Within r2SCAN, SrAlAuS3 [Cmcm] is found to have a theoretical band gap Eg of 1.8 eV. CdZn₃SSe₂Te [No. 1] was studied in LDA, where its theoretical band gap Eg equals 0.8 eV. Mg2SeTe [I-42d] (-1.5% biaxial strain in the (100) plane) was studied in HSE03, where its theoretical band gap Eg equals 3.0 eV. Within HSE06, Al₄In₂P₃As₃ [No. 156] (+2% biaxial strain parallel to (0001)) is found to have a theoretical band gap Eg of 1.5 eV. Within B3LYP, GaCl [C2/m] (+1.2% shear strain between [100] and [010]) is found to have a theoretical band gap Eg of 1.7 eV. Within BEEF-vdW, Rh₄TiZn₃ [No. 123] (in the Al₃TiRh₄ lattice) is found to have a theoretical band gap Eg of 0.0 eV. Within WC, In₂Cu₅Au [No. 139] is found to have a theoretical band gap Eg of 0.0 eV. Within GW (G0W0 from PBEsol), TiHfGe₂O₈ [No. 47] is found to have a theoretical band gap Eg of 3.1 eV.